In₄PN₃ in P-43m
functional: DFT (LDA)
remark: doubtful: it includes the strain energy of another functional's geometry
mixing energy relative to InP and InN in the F-43m structure: 129.8 meV atom⁻¹